Calculated properties

With r2SCAN, we obtain for an O atom (of a hydroxyl; neighbours Zn at 2.06 Å (which has 4 O), Zn at 2.18 Å (4 O), In at 2.35 Å (6 O); H at 0.969 Å; 0.97 Å from the defect) at an O vacancy holding two H (charge +2; as one H on metal and a hydroxyl; the missing O was bonded to 3 In and 1 Zn; nearest metals In at 2.1 Å, In at 2.3 Å, Zn at 2.3 Å, In at 2.6 Å and Ga at 3.3 Å) in amorphous phase of In-Ga-Zn-O with 4:1:1 cation stoichiometry (remark: not checked against measurements; a learned potential made the glass; without the cell's charged background, about 0.2 eV higher per unit of positive charge; with the core hole its sign may differ) an initial-state O 1s binding-energy shift (relative to its element's mean in the defect-free film) of 1.25 eV and an initial-state O 1s binding-energy shift (relative to the same atom without the defect) of 1.99 eV.
With r²SCAN+rVV10 on r²SCAN geometries, we obtain for interstitially incorporated Rh in amorphous Si2N2O (charge state q = +2, electron chemical potential at midgap, average over the cells' most stable sites) (remark: not checked against measurements; a learned potential made the glass; the guest binds to a flaw of the glass in some cells) a solution energy (against bulk Rh) of 4.76 eV and a solution energy (against a free Rh atom) of -1.03 eV.
With rev-vdW-DF2, we obtain for the reaction Al(C2H5)2* + NiCl2* → Al(C2H5)2Cl* + NiCl* on the Al-terminated Ni2Al3(10-11) surface (remark: the saddle is only one stage's, and another may be higher; DFT didn't follow the whole path) a Ni-Cl distance in the transition state (breaking bond) of 2.35 Å, a Al-Cl distance in the transition state (forming bond) of 3.21 Å, a magnitude of the transition state's imaginary frequency (rigid slab) of 44 cm-1 and a zero-point correction to the forward barrier of 0.00 eV.
Calculations on an O atom (bonded to 3 In; 3.91 Å from the defect) at interstitial H (charge -1; as H on metal; nearest metals In at 1.9 Å, In at 2.0 Å, Ga at 2.7 Å, In at 3.2 Å and In at 3.2 Å) in amorphous In-Ga-O with In:Ga = 3:1 with LAK on r²SCAN geometries (remark: such values missed their lab check; a learned potential made the glass; usually not the lowest form at this charge; includes a lasting rearrangement of the glass) yield a quadrupole coupling C_Q of ¹⁷O of 3.57 MHz.
With HSE06, we obtain for the S-vacancy pair (S_{P}–Vac_{Ga}) in zinc-blende gallium monophosphide (F-43m) (charge 0, spin 1, about C3v symmetry, nucleus: Ga with 4 P at 2.36 to 2.38 Å, 2.36 Å from the atom with the most spin, mean of 6 alike) (remark: rough, as it's sensitive to the k-mesh; the isotropic part lacks core polarization) a principal ⁶⁹Ga hyperfine value (smallest in size) of -4.45 MHz, a principal ⁶⁹Ga hyperfine value (middle in size) of -13.3 MHz and a principal ⁶⁹Ga hyperfine value (largest in size) of -14.7 MHz.
Calculations on the isolated neutral Lu–Re diatomic system (lowest state found, referenced to the free atoms) with scalar-relativistic MP2 (remark: not checked against measurements; lacks spin-orbit coupling, which matters here) yield an interaction energy (1.1 Å apart) of 152.0 eV, an interaction energy (1.2 Å apart) of 90.76 eV, an interaction energy (1.3 Å apart) of 53.72 eV and an interaction energy (1.4 Å apart) of 31.05 eV.
With PBEsol + harmonic transition-state theory on rescaled r²SCAN geometries and vibrations, we obtain for interstitial H diffusion in moly disilicide (I4/mmm) (in the (001) plane, along the overall fastest direction, excluding tunneling) (remark: not checked against measurements) a log10 of the diffusivity in m²/s (100 °C) of -12.1, a log10 of the diffusivity in m²/s (400 °C) of -9.4, a log10 of the diffusivity in m²/s (800 °C) of -8.1, an activation energy of diffusion (Arrhenius slope at 400 °C) of 0.45 eV and a log10 of the diffusion prefactor D0 in m²/s (400 °C) of -6.0.
With r2SCAN, we obtain for Bi on Zn's site in ZnTe (F-43m) (in its lowest form at each charge) (remark: not checked against measurements) a relaxation volume (charge -1, Fermi level at the valence band top) of 30.6 Å³, a relaxation volume (charge -1, Fermi level at the conduction band bottom) of 14.4 Å³, a slope of the formation energy with tensile biaxial strain in the (001) plane (charge -1, Fermi level at the valence band top, minimum over orientations) of -96 meV/%, a slope of the formation energy with tensile biaxial strain in the (001) plane (charge -1, Fermi level at the valence band top, maximum over orientations) of -70 meV/%, a slope of the formation energy with tensile strain under uniaxial stress along [110] (charge -1, Fermi level at the valence band top, minimum over orientations) of -51 meV/% and a slope of the formation energy with tensile strain under uniaxial stress along [110] (charge -1, Fermi level at the valence band top, maximum over orientations) of -31 meV/%.
Calculations on atomic Zn adsorbed on Rh(111) precovered with 15.9 Zn per nm² (1.57 nm² cell) with rev-vdW-DF2 yield a net Bader charge on the adsorbate of 0.05 e, a work function change on adsorption of -0.17 eV and a highest harmonic wavenumber of the adsorbate of 92 cm-1.
Calculations on a B atom (bonded to 3 F, and to O of the surface) of intact adsorbed BF3 on F-terminated monoclinic HfO2(001) (7.6 bridging F/nm²) (coverage 0.95 × 10¹⁴ cm⁻²) with r²SCAN ΔSCF on r²SCAN+rVV10 geometries (remark: not checked against measurements; one of several forms of this termination; the surface is metastable, as it has a lower form) yield a core-level B 1s binding-energy shift (relative to B bonded to 3 F in gaseous BF3) of -2.71 eV, an initial-state part of the B 1s shift (relative to B bonded to 3 F in gaseous BF3) of -0.19 eV and a final-state (screening) part of the B 1s shift (relative to B bonded to 3 F in gaseous BF3) of -2.52 eV.
Calculations on Cu in place of Mo at the MoSi2(110) (tetragonal) / TiN(111) (N-terminated) coincidence interface (0.71 nm² of interface per solute atom, surface cell ratio 4:9, relative rotation 0.1°, residual TiN strain 0.9% / 0.6%) with r2SCAN (remark: this method missed its lab check; an idealized interface, with no sites tried inside the TiN; the fracture surfaces are metastable) yield a Rice-Wang change in the work of separation per solute atom (negative if embrittling) (solute on the MoSi2 fracture surface) of -1.29 eV and a change in the work of separation per area (solute on the MoSi2 fracture surface) of -0.29 J/m².
Calculations on the band of the antisymmetric deformation of SiH3 bonded to Si (2 modes per cell) at the reacting site after the step SiH3CH3(g) → SiH3* + CH3* (at two bonded surface atoms (bare Si and bare Si)) on Si(110) covered with hydrogen except at the reacting site (supercell cross-section 1.3 nm²) with rev-vdW-DF2 (remark: the product may have lower forms) yield a harmonic wavenumber (intensity-weighted mean) of 907 cm-1.
Calculations on Ru(acac)3* ⟶ Ru(CH3C(O)CHC(CH2)O)(acac)2* + H* over Ru(10-15) at an acac precoverage of 1.2 nm⁻² (1.69 nm² cell, acac: acetylacetonate) with optB88-vdW//rev-vdW-DF2 (remark: the same calculation in rev-vdW-DF2 missed its lab check on clean surfaces' barriers) yield an activation barrier from the adsorbed reactant of 0.37 eV, an energy of the transition state relative to the gas-phase reactant of -4.19 eV and an energy of the transition state less that on the clean surface, both relative to the gas of 0.88 eV.
Calculations on an ordered monolayer of the sulfonic acid C6H6O3S (R-SO3H → RSO3* + H*, R = phenyl, H* on a surface anion) on bare wurtzite ZnO(10-10) (coverage 3.98 molecules nm⁻², 2 per surface cell) with rev-vdW-DF2 (remark: this kind of calculation missed its lab check; such changes were mostly too negative) yield a change in work function on coating (the step in the vacuum level, with no band bending) of -0.80 eV.
Calculations on a Mo dopant on an Al site (Mo_{Al}) in rhombohedral aluminum trifluoride with r2SCAN (remark: the spin is unsure) yield a unpaired electrons (charge -2) of 3.
With optB88-vdW//rev-vdW-DF2, we obtain for atomic H on Si-terminated PtSi(011) (b < a < c setting) with 10.1 Si per nm² preadsorbed (cell cross-section 1.58 nm^2) (remark: the same calculation in rev-vdW-DF2 missed its lab check on clean surfaces) a formation energy (against H2(g)) of -0.48 eV and a change in adsorption energy from the clean surface (positive if weaker) of 0.15 eV.
Calculations on a Ga atom (with a share of the trapped electrons; neighbours O at 1.89, 1.93 and 1.94 Å; nearest metal Zn at 2.36 Å; 2.61 Å from the defect) at interstitial H (charge -1; as a hydroxyl; nearest metals Zn at 2.4 Å, Ga at 2.4 Å, Ga at 2.6 Å, Ga at 2.8 Å and Zn at 3.1 Å) in amorphous phase of In-Ga-Zn-O with 1:3:6 cation stoichiometry with HSE06 on r²SCAN geometries (remark: such values missed their lab check; a learned potential made the glass; metals trap two of the electrons, and in HSE06 such forms are almost never as stable as charge +1) yield a quadrupole coupling C_Q of ⁷¹Ga of -28.0 MHz and a field-gradient asymmetry η of 0.17.
With RPBE//rev-vdW-DF2, we obtain for the Al(C2H5)3* → Al(C2H5)2* + C2H5* step on a mixed Al/Ni-terminated NiAl(110) slab carrying 1.2 co-adsorbed acac per nm² (1.64 nm² cell, acac: acetylacetonate) an energy of the transition state relative to the gas-phase reactant of 0.80 eV.
Calculations on a C atom (in C4H11N2Zr; bonded to 2 H, N and Zr, and to Zr of the surface) of the adsorbed product of the step O-Zr(NMe2)3* → O-Zr(NMe2)(NMeCH2)* + HNMe2 (earlier: Zr(NMe2)4 binds at O-H and loses NMe2 as HNMe2) on hydroxylated monoclinic ZrO2(-111), with 4.5 bridging OH per nm² (coverage 0.75 per nm²) with HSE06 ΔSCF on r²SCAN+rVV10 geometries (remark: not checked against measurements; the product may have lower forms) yield a core-level C 1s binding-energy shift (relative to C bonded to 3 H and N in gaseous Zr(NMe2)4, a mean over 8 such atoms) of -2.32 eV.
Calculations on interstitial H near the interface of SiO2 on Si0.75Ge0.25(001) strained to Si (0.6 Å into the amorphous SiO2 from interface 1, bonded to 1 Si at charge +1, bonded to 1 Si at charge -1) with HISS (remark: one site in one model; includes a wider rearrangement of the stack; its rebonding leaves an atom further out short of a bond; the same calculation in HSE06 missed its lab check) yield a transition level above valence band of Si0.75Ge0.25 (+1/0) of 0.77 eV.
Calculations on vacancy-mediated Sc diffusion in vanadium(III) nitride (P-6m2) (replacing vanadium, with a vanadium-site vacancy as its partner) with r2SCAN (remark: not checked against measurements; a structure wasn't relaxed in its final electronic state) yield a solute-vacancy binding energy (positive if they attract) of 0.74 eV.
With HSE06-D3(BJ) on r²SCAN+rVV10 geometries, we obtain for a bilayer of SnSSe (Se-Sn-S from the bottom) on SnSSe (S-Sn-Se from the bottom) in AbC AcB stacking (anion positions in capital letters, lowest atomic plane first) (remark: not checked against measurements) an electrostatic potential step (vacuum above minus below) of 3.7 mV.
Calculations on one F atom replacing one O atom in amorphous In-Ga-Zn oxide (In:Ga:Zn atomic ratio 3:2:1) (on a host O site, original nearest neighbours Ga (1.86 Å), Ga (1.95 Å) and In (2.15 Å)) with HSE06 (remark: a learned potential made the glass; not checked against measurements; one site in one model; a lower form exists; includes a lasting rearrangement of the glass) yield a Fermi level, counted upwards from the conduction band minimum, at which the ion takes two electrons and parts into a neutral O vacancy and a distant ion (charge +1) of 0.92 eV.
Calculations on gaseous Ir(CH2CHCH2)(SiH2Cl)Cl(CO)2 with ωB97X-D3(BJ) yield a dipole moment of 3.03 D.